{"compound": "MnTaV2O8 (100)", "space_group": "Cmmm", "system": "top layer 2 O, then MnTaV2O4", "method": "r²SCAN", "moment within spheres of topmost atoms (Mn) [μB]": 3.09, "moment within spheres of topmost atoms (V) [μB]": 0.80}
{"compound": "Gd2IrO6 (010)", "space_group": "P2_12_12_1", "system": "top layer Gd, then O", "method": "r²SCAN", "moment within spheres of topmost atoms (Gd) [μB]": 6.76, "moment within spheres of topmost atoms (Ir) [μB]": 1.07}
{"compound": "AgCuPO4 (010)", "space_group": "Pbca", "system": "top layer AgCuO2, then O", "method": "r²SCAN", "moment within spheres of topmost atoms (Cu) [μB]": 0.55}
{"compound": "RbMnF4·H2O (101)", "space_group": "C2/c", "system": "top layer Rb, then FH", "method": "r2SCAN+U", "moment within spheres of topmost atoms (Mn) [μB]": 3.24}
{"compound": "FeCo6Al5 (001)", "space_group": "Cmmm", "system": "top layer a half layer of Al, then 3 Co", "method": "r²SCAN", "moment within spheres of topmost atoms (Fe) [μB]": 2.98}
{"compound": "MnTi2O4 (101)", "space_group": "I4_1/a", "system": "top layer a half layer of Ti, then Mn", "method": "r2SCAN+U", "moment within spheres of topmost atoms (Ti) [μB]": 1.14, "moment within spheres of topmost atoms (Mn) [μB]": 4.02}
{"compound": "NiCoCr4S8 (110)", "space_group": "F-43m", "system": "top layer a half layer of S, then a half layer of Cr, a half layer of S and NiCoCr2S4", "method": "r²SCAN", "moment within spheres of topmost atoms (Cr) [μB]": 2.62, "moment within spheres of topmost atoms (Co) [μB]": 2.34, "moment within spheres of topmost atoms (Ni) [μB]": 1.13}
{"compound": "KMnHP3O10 (110)", "space_group": "C2/c", "system": "top layer a half layer of MnH, then K", "method": "r2SCAN+U", "moment within spheres of topmost atoms (Mn) [μB]": 3.92}
{"compound": "Na2CuF4 (010)", "space_group": "P2_1/c", "system": "top layer F, then Na", "method": "r²SCAN", "moment within spheres of topmost atoms (Cu) [μB]": 0.76}
{"compound": "Sr5InGe2 (112)", "space_group": "I4/mcm", "system": "top layer a half layer of Sr, then Sr", "method": "r²SCAN", "moment within spheres of topmost atoms (In) [μB]": 0.28}
{"compound": "Ca2MnIr3 (0001)", "space_group": "R-3m", "system": "top layer a half layer of Mn, then Ca", "method": "r²SCAN", "moment within spheres of topmost atoms (Mn) [μB]": 3.90}
{"compound": "Fe10Si", "space_group": "C2/m", "system": "(51-1) surface, ending in Fe10Si over Fe10Si", "method": "r²SCAN", "moment within spheres of topmost atoms (Fe) [μB]": 2.88}
{"compound": "rubidium nickel tribromide (10-10)", "space_group": "P6_3/mmc", "system": "top layer RbBr, then 2 Br", "method": "r2SCAN+U+rVV10", "moment within spheres of topmost atoms (Ni) [μB]": 1.63}
{"compound": "In2IrO6 (101)", "space_group": "P4_2/mnm", "system": "top layer InO, then O", "method": "r²SCAN", "moment within spheres of topmost atoms (Ir) [μB]": 0.33}
{"compound": "YbCoC2 (100)", "space_group": "Amm2", "system": "top layer a half layer of Yb, then CoC2", "method": "r²SCAN", "moment within spheres of topmost atoms (Yb) [μB]": 0.21, "moment within spheres of topmost atoms (Co) [μB]": 0.74}
{"compound": "MgMn2Se3 (103)", "space_group": "Immm", "system": "top layer MgMn2Se3, then MgMn2Se3", "method": "r²SCAN", "moment within spheres of topmost atoms (Mn) [μB]": 4.36}